With r²SCAN, we obtain for tungsten at the (11-22)[1-100] symmetric tilt grain boundary in hcp ruthenium (0.95 nm² per solute atom) (remark: not checked against measurements; the host has moments that may be an artifact) a surface segregation energy from a substitutional site in bulk Ru, solute left at its as-cleaved site (negative if bound) of 0.34 eV.

Calculations on fcc Rh(100) slab with a clean, flat surface (surface cell area 116 Å²) with PBEsol + Boltzmann transport (remark: the same calculation in r2SCAN missed its lab check) yield a complement of the specularity parameter, 1 - p (0 for specular scattering) of 0.380, an excess resistivity × film thickness per surface, thick-film limit of 2.55 μΩ cm nm, a non-specularity 1 − p of electron scattering, unrelaxed geometry (0 if specular) of 0.405 and an excess resistivity × film thickness per surface, thick-film limit, assuming completely diffuse surface scattering of 6.70 μΩ cm nm.